rock-salt strontium monotelluride, +1.6% biaxial strain in the (001) plane | DFT-PBE | wavenumber of the lowest-lying optical phonon at the Brillouin zone centre (negative if imaginary): 107.8 cm-1
Al4PAs2Sb [P3m1], on the lattice of Ga4PAs2Sb | DFT-PBEsol | wavenumber of the lowest-lying optical phonon at the Brillouin zone centre (negative if imaginary): 43.30 cm-1
GaAl$_2$Sb$_2$As [P3m1], +1% biaxial strain in the (10-10) plane | PET-OMAD-S (machine-learned potential) | wavenumber of the lowest-lying optical phonon at the Brillouin zone centre (negative if imaginary): 43.01 cm-1
GdNiSb [F$\bar{4}$3m] | MACE-MPA-0 (machine-learned potential) | wavenumber of the lowest-lying optical phonon at the Brillouin zone centre (negative if imaginary): 145.8 cm-1
rock-salt ScBi [Fm-3m], +1% uniaxial strain along [111], other dimensions held | PET-MAD-S 1.6 (machine-learned potential) | wavenumber of the lowest-lying optical phonon at the Brillouin zone centre (negative if imaginary): 176.2 cm-1
rutile nickel difluoride, +1% biaxial strain in the (001) plane | DFT (LDA) (remark: doubtful) | wavenumber of the lowest-lying optical phonon at the Brillouin zone centre (negative if imaginary): 122.3 cm-1
MnFe [P4/mmm], -3% biaxial strain in the (100) plane | PET-OMat-S (machine-learned potential) | wavenumber of the lowest-lying optical phonon at the Brillouin zone centre (negative if imaginary): 198.4 cm-1
ordered In$_{0.5}$Ga$_{0.5}$S, freestanding sheet, on the lattice of InGaSe2 | MACE-MPA-0+D3(BJ) (machine-learned potential) | wavenumber of the lowest-lying optical phonon at the Brillouin zone centre (negative if imaginary): 56.43 cm-1
NiPtAg$_2$Au$_4$ [P4/mmm] | EAM (force field) | wavenumber of the lowest-lying optical phonon at the Brillouin zone centre (negative if imaginary): -38.37 cm-1
Na$_2$SnMoO$_6$ [R$\bar{3}$] | DFT-PBE | wavenumber of the lowest-lying optical phonon at the Brillouin zone centre (negative if imaginary): 71.02 cm-1
Y$_2$HfSiO$_7$ [Cm] | MACE-MPA-0 (machine-learned potential) | wavenumber of the lowest-lying optical phonon at the Brillouin zone centre (negative if imaginary): 89.55 cm-1
ordered Ta$_{0.5}$Nb$_{0.5}$HfSi$_2$ [Pmmm] | MACE-MPA-0 (machine-learned potential) | wavenumber of the lowest-lying optical phonon at the Brillouin zone centre (negative if imaginary): -65.18 cm-1
YbMg2Bi2 [P-3m1], +1.2% biaxial strain in the (0001) plane | SevenNet-0 (machine-learned potential) | wavenumber of the lowest-lying optical phonon at the Brillouin zone centre (negative if imaginary): 46.72 cm-1
Ga7BAs8 [Pm] | DFT-r2SCAN | wavenumber of the lowest-lying optical phonon at the Brillouin zone centre (negative if imaginary): 63.01 cm-1
TiNiSi2 [P4/mmm] | DFT-PBEsol | wavenumber of the lowest-lying optical phonon at the Brillouin zone centre (negative if imaginary): 60.46 cm-1
CoPt3Ni2 [C2/m] | EAM (force field) | wavenumber of the lowest-lying optical phonon at the Brillouin zone centre (negative if imaginary): 83.98 cm-1
beta-trilithium nitride, +0.75% biaxial strain in the (10-10) plane | DFT (LDA) | wavenumber of the lowest-lying optical phonon at the Brillouin zone centre (negative if imaginary): 237.7 cm-1 | ε$_∞$ (isotropic average): 5.354 | mean long-wavelength refractive index: 2.314 [experimental value: unstrained Li3N (P6/mmm): refractive index 2.12 (at 589 nm, only one index listed)]
LaPd2As2 [I4/mmm], -1% biaxial strain in the (001) plane | DFT-PBE | wavenumber of the lowest-lying optical phonon at the Brillouin zone centre (negative if imaginary): 50.04 cm-1
GeHf$_2$N$_4$ [Pm] | DFT-PBEsol | wavenumber of the lowest-lying optical phonon at the Brillouin zone centre (negative if imaginary): 32.64 cm-1 | ε$_∞$ (isotropic average): 6.506 | mean long-wavelength refractive index: 2.551
ordered LiTa$_{0.5}$Nb$_{0.5}$O$_3$ [Pmm2] | SevenNet-l3i5 (machine-learned potential) | wavenumber of the lowest-lying optical phonon at the Brillouin zone centre (negative if imaginary): 78.37 cm-1
L10 NiFe | EAM (force field) | wavenumber of the lowest-lying optical phonon at the Brillouin zone centre (negative if imaginary): 200.1 cm-1
1T-platinum(IV) sulfide [P$\bar{3}$m1], on the lattice of PtSe2 | rev-vdW-DF2 | wavenumber of the lowest-lying optical phonon at the Brillouin zone centre (negative if imaginary): 247.3 cm-1
ordered Ga$_{0.25}$Sc$_{0.5}$Al$_{0.25}$N [P2/m] | PET-OMAD-S (machine-learned potential) | wavenumber of the lowest-lying optical phonon at the Brillouin zone centre (negative if imaginary): 150.7 cm-1
L12 Pd$_3$Sn [Pm$\bar{3}$m] | DFT-PBEsol | wavenumber of the lowest-lying optical phonon at the Brillouin zone centre (negative if imaginary): 114.1 cm-1